{"compound": "NbNi₂", "space_group": "Fd-3m, no. 227", "system": "(211) slab", "method": "r²SCAN", "specific surface energy [J/m2]": 2.56}
{"compound": "N₂SiY₃", "space_group": "P6₃/mmc, no. 194", "system": "(10-10) slab", "method": "r²SCAN", "specific surface energy [J/m2]": 1.00}
{"compound": "In₂OSc₆", "space_group": "Fm-3m, no. 225", "system": "(111) slab", "method": "r²SCAN", "specific surface energy [J/m2]": 1.10}
{"compound": "AgGeLu", "space_group": "P-62m, no. 189", "system": "(20-21) slab", "method": "r²SCAN", "specific surface energy [J/m2]": 1.31}
{"compound": "LaLiO₂", "space_group": "P2₁/c, no. 14", "system": "(102) slab", "method": "r²SCAN", "specific surface energy [J/m2]": 0.78}
{"compound": "GeO₅PV", "space_group": "P-1, no. 2", "system": "(001) slab", "method": "r²SCAN", "specific surface energy [J/m2]": 0.62}
{"compound": "AlHf₃N", "space_group": "Cmcm, no. 63", "system": "(130) slab", "method": "r2SCAN+rVV10", "specific surface energy [J/m2]": 2.19}
{"compound": "AsPb₂Pd₃", "space_group": "Cmc2₁, no. 36", "system": "(021) slab", "method": "r²SCAN", "specific surface energy [J/m2]": 0.76}
{"compound": "LiGa3As2Te2", "space_group": "P-4m2", "system": "(001) surface", "method": "r²SCAN", "remark": "may be polar", "specific surface energy [J/m2]": 0.56}
{"compound": "calcium magnesium silicide", "space_group": "Pnma, no. 62", "system": "(101) slab", "method": "PBEsol", "specific surface energy [J/m2]": 0.92}
{"compound": "ZrNb3C4", "space_group": "Cmmm", "system": "(100) surface", "method": "r²SCAN", "specific surface energy [J/m2]": 1.56}
{"compound": "chromium metaphosphate", "space_group": "Cc, no. 9", "system": "(111) slab", "method": "r2SCAN+U+rVV10", "remark": "may be polar", "specific surface energy [J/m2]": 1.19}